DFT results

TiSn7O16 (Immm), Mn on Sn's site, site 2c at 0.5 0.5 0 by r2SCAN with HSE06 band edges => PL band width W(300 K) for hole capture by the -1 state 0.64 eV